Computed values

Calculations on Ti₂CrSn₄ (P1̄, triclinic) (spin polarisation off) with r²SCAN yield an energy of formation of -0.1 eV/atom.
With r²SCAN, we obtain for Ba₃Sn₄Ge₂ (P3̄m1, trigonal) an energy of formation of -0.7 eV/atom.